* ScVSi2 (Pmn21): PET-MAD-S 1.6 (machine-learned potential) volume 15.2 Å³ per atom
* ZrNbN2 (P-6m2): PBE (remark: doubtful) average of the 6 shortest interatomic distances from the Zr site 2.285 Å
* Ba2PbHfO6 (P4/mmm): PBEsol volume 15.0 Å³ per atom
* GdRu2Zn10 (Cmcm): PBE+U total magnetic moment per atom 0.59 μB/atom
* Mn2HgSeTe2 (P3m1): PBEsol (remark: not the ground state) volume 29.6 Å³ per atom
* NiN6H12O4 (C2/m), +3.6% uniaxial strain along [010], other dimensions held: rev-vdW-DF2 largest atomic spin magnetic moment 1.452 μ_B, strain energy 0.501 meV/atom, uniaxial normal stress (compression negative) 1.161 GPa
* Zn3S4 (Fd-3m), on the lattice of Co3S4: RPBE density of electronic states g(E) within roughly 0.4 eV on either side of the Fermi level 0.515 states/eV per atom
* selenium disulfide (SeS2) (C2), at 2 GPa: PBE+D3(BJ) lattice parameter a 6.794 Å, unit-cell edge length b 4.023 Å, lattice constant c 9.362 Å, D_calc 3.715 g cm⁻³, average nearest-neighbour interatomic distance 2.146 Å, shortest Se nearest-neighbour distance 2.289 Å
* RbLiTa2O6 (R3), on the lattice of KLiTa2O6: PBE directionally averaged hole effective mass (harmonic mean) 1.589 m_e
* Rb2CuNiF6 (Fm-3m): r²SCAN largest atomic spin magnetic moment 1.680 μ_B
* WCoPtNi (Pmmm), on the lattice of FeCoPtNi: optB88-vdW (remark: doubtful) average band velocity magnitude at EF 2.466 10⁵ m/s
* Co2Pd3Si10 (I4/mmm), +1.6% biaxial strain in the (001) plane: vdW-DF density of electronic states g(E) within roughly 0.4 eV on either side of the Fermi level 0.337 states/eV per atom, half-trace of the in-plane stress tensor (compression negative) 1.159 GPa